DFT results

Task: estimate the hybrid DFT (HSE06) result for the (100) surface plane of In2GaAlTe4 (I-42m, #121) (4.1 Å film).
Answer: theoretical band gap 1.05 eV

Q: What does HISS give for the (10-10) surface of W6Ag (R-3) (6.9 Å film)?
A: The theoretical band gap is 0.00 eV.

Task: estimate the rMS-RPBEl result for the (010) surface of LiVF4 (Cmmm) (10.0 Å film).
Answer: theoretical band gap 0.28 eV

Task: estimate the hybrid DFT (HSE06) result for the (100) surface plane of SrPd2P4 (I4/mmm, #139) (13.8 Å film) (remark: doubtful).
Answer: theoretical band gap 0.44 eV

Q: What does hybrid DFT (HSE06) give for a (100) slab of CaPd2Sn (about 8 Å thick (on the ordered crystal's own axes), with Ge for the outermost Sn)?
A: The theoretical band gap is 0.00 eV.

Q: What does evGW0@r2SCAN give for In3Al2SbAs4 (Cm, #8)?
A: The theoretical band gap is 1.06 eV.

Task: estimate the hybrid DFT (HSE06) result for the (101) surface plane of Ga-III (I4/mmm, #139) (9.5 Å film).
Answer: theoretical band gap 0.00 eV
As measured, bulk Ga (phase not stated) has a band gap of 0 eV (a metal, no gap).

Q: What does hybrid DFT (HSE06) give for the (110) surface plane of MgPtIn (F-43m, #216) (13.4 Å film)?
A: The theoretical band gap is 0.00 eV.

Q: What does HISS give for the (11-20) surface plane of KNaTeBr6 (P312, #149) (14.7 Å film)?
A: The theoretical band gap is 2.47 eV.

Q: What does hybrid DFT (HSE06) give for the (110) surface of RhPdZnGa (F-43m) (12.7 Å film)?
A: The theoretical band gap is 0.00 eV.

Task: estimate the r2SCAN+D3(BJ)-ATM result for Y5InSe4 (I4/m, #87).
Answer: theoretical band gap 0.00 eV

Q: What does HISS give for the (11-20) surface plane of HgZn2S2Se (R3m, #160) (3.9 Å film)?
A: The theoretical band gap is 3.64 eV.

Q: What does HSE03 give for TaNbZn2 (P4mm, #99)?
A: The theoretical band gap is 0.00 eV.

Q: What does DFT (r2SCAN) give for the (11-20) surface plane of MnFeNi2 (R3m, #160) (7.3 Å film)?
A: The theoretical band gap is 0.00 eV.

Task: estimate the DFT (r2SCAN) result for a (110) film of HfPtPb (about 11 Å thick, with Ge for the outermost Pb).
Answer: theoretical band gap 0.00 eV

Task: estimate the hybrid DFT (HSE06) result for the (100) surface plane of RbAgH2Br4 (I222, #23) (9.2 Å film).
Answer: theoretical band gap 3.48 eV

Q: What does hybrid DFT (HSE06) give for the (001) surface plane of beta-OsP4 (4.7 Å film)?
A: The theoretical band gap is 0.00 eV.
Experimentally, bulk OsP4 (h, triclinic, P-1) has a band gap of 0.6 eV (powder, 450 to 500 K, thermal gap, twice the resistivity activation energy, resistivity vs temperature).

Task: estimate the HSEsol result for the (110) surface plane of Co3AlSi5 (C2/c, #15) (9.7 Å film).
Answer: theoretical band gap 0.00 eV

Task: estimate the r2SCAN+rVV10 result for a sheet of Sn2O3 (R-3) (1 layer).
Answer: theoretical band gap 3.42 eV

Q: What does DFT-PBEsol give for the (100) surface plane of MgAc2O4 (I4/mmm, #139) (7.9 Å film)?
A: The theoretical band gap is 2.55 eV.

Q: What does mBEEF give for the (11-20) surface plane of YAgSe2 (P-3m1, #164) (8.0 Å film)?
A: The theoretical band gap is 2.04 eV.

Q: What does DFT-PBEsol give for Ti2Rh (Cmcm, #63)?
A: The theoretical band gap is 0.00 eV.
Experimentally, Ti2Rh (phase not stated) has a band gap of 0 eV (a metal, no gap).

Q: What does HISS give for the (100) surface of RbLi2F3 (I4/mmm) (3.9 Å film)?
A: The theoretical band gap is 8.43 eV.

Task: estimate the hybrid DFT (HSE06) result for the (110) surface plane of Ag9Cu (P4/m, #83) (13.5 Å film).
Answer: theoretical band gap 0.00 eV

Task: estimate the r2SCAN+D3(BJ) result for PdSnS4 (P2/m).
Answer: theoretical band gap 0.47 eV

Task: estimate the hybrid DFT (HSE06) result for a (11-20) slab of Sc2SnN (about 10 Å thick (on the ordered crystal's own axes), with Lu for the outermost Sc).
Answer: theoretical band gap 0.00 eV

Task: estimate the hybrid DFT (HSE06) result for Ti2TaMo6 (C2/m, #12).
Answer: theoretical band gap 0.00 eV

Q: What does CAM-B3LYP give for MgAgInS3 (Cm, #8)?
A: The theoretical band gap is 4.54 eV.

Task: estimate the DFT (r2SCAN) result for the (001) surface plane of Au8In2Ge (Immm, #71) (5.9 Å film).
Answer: theoretical band gap 0.00 eV

Q: What does PBEsol+DMFT give for the (100) surface plane of SrRhCoAs2 (I-4m2, #119) (5.9 Å film)?
A: The theoretical band gap is 0.00 eV.

Task: estimate the hybrid DFT (HSE06) result for the (001) surface plane of TiGe (Cmcm, #63) (9.2 Å film).
Answer: theoretical band gap 0.00 eV

Q: What does N12 give for InGaNAs (Pmc21, #26)?
A: The theoretical band gap is 0.00 eV.